Calculated properties

At the r2SCAN molecular dynamics level, one impact of a neutral 25 eV He atom on Si(100)-(2×1), with one Cl on each dimer atom (incident along the normal, aimed at a point 0.1 Å from the highest Si atom, on a line that passes 0.75 Å from Cl 1.9 Å above the top and 0.10 Å from Si at the top, slab at 0 K, depths below the host's highest atom, negative above it) (remark: one trajectory, not a mean) shows a projectile nearest-neighbour distance after 0.4 fs of 2.88 Å, a projectile nearest-neighbour distance after 2.2 fs of 2.26 Å, a projectile nearest-neighbour distance after 4.2 fs of 1.66 Å, a projectile nearest-neighbour distance after 6.3 fs of 1.18 Å, a projectile nearest-neighbour distance after 9 fs of 1.26 Å and a projectile nearest-neighbour distance after 11.2 fs of 1.86 Å.
At the r2SCAN molecular dynamics level, one impact of a neutral 50 eV Ar atom on rearranged form of amorphous SiO2 with F (incident at 30° from the normal, on a line that passes 1.22 Å from F at the top and 0.88 Å from O 3.1 Å below the top, slab at 0 K, depths below the host's highest atom, negative above it) (remark: one trajectory, not a mean; a learned potential made the glass) shows a projectile nearest-neighbour distance after 27.7 fs of 2.42 Å, a projectile nearest-neighbour distance after 32.4 fs of 2.65 Å, a projectile nearest-neighbour distance after 49.6 fs of 1.65 Å, a projectile nearest-neighbour distance after 53.8 fs of 1.79 Å, a projectile nearest-neighbour distance after 90.7 fs of 2.01 Å and a projectile nearest-neighbour distance after 127.4 fs of 2.12 Å.